First-principles data

compound	case	functional	remark	result
the gas-phase dissociation Al(OiPr)3 → Al(OiPr)2 + OiPr	-	ωB97M-V//ωB97X-D3(BJ)	not checked against measurements	bond strength (BDE, 0 K) 5.09 eV
monoclinic Ga₂O₃	hydrogen-vacancy pair (Hᵢ–V_O), O site with Ga coordination number 3 and average bond distance 1.91 Å, supercell moment 0 μB for charge +3, 1 μB for charge +2, metastable atomic arrangement for charge +3	HSE06	it has rearranged away from the named sites; one charge is never the lowest (negative U); the pair isn't bound at some charges; the host also self-traps holes; such energies were too low in their lab check	vertical luminescence energy for valence-band hole capture, initial defect charge +2 0.46 eV